Calculated properties

CsCaMnCl6 (C2) was studied in r2SCAN+rVV10, where its largest spin moment on one atom equals 3.758 μB.
Within HSE06+D3(BJ), Cl substituting for Se (site 4 of 4) in VMo2NbSe8 (P-6m2) (1 in 24) is found to have a largest spin moment on one atom of 1.187 μB.
Cs2NaFeBr6 (I4/mmm) was studied in r2SCAN+rVV10 (remark: not the ground state), where its largest spin moment on one atom equals 4.004 μB.
The neutral Ce_Ga defect (next to 5 Ga) in CePdGa6 (P4/mmm) (32-atom cell) was studied in GGA-PBEsol, where its largest spin moment on one atom equals 0.565 μB.
Within r2SCAN+D3(BJ), the Be_Se defect (site 1 of 2) in γ-InSe (1 in 14) (remark: doubtful) is found to have a largest spin moment on one atom of 0.401 μB.
Within r²SCAN, Rb2MgMnF6 (P4/mmm) (remark: not the ground state) is found to have a largest spin moment on one atom of 4.404 μB.
Within GGA-PBEsol, beta-RbCrCl3 (C2/m) (remark: not the ground state) is found to have a largest spin moment on one atom of 3.470 μB.
Within r²SCAN, CsMnCl3 (R3m) is found to have a largest spin moment on one atom of 4.504 μB.